Simulation summary

LDA predicts that Al2PAs (Pmn2_1) (remark: doubtful) has a hole effective mass (harmonic mean over directions) of 0.450 mₑ.
LDA predicts that a sheet of ReWS4 (Pm) (2 layers) has a near-Fermi-level density of states (DOS, window half-width ≈ 0.2 eV) of 0.458 states/eV per atom.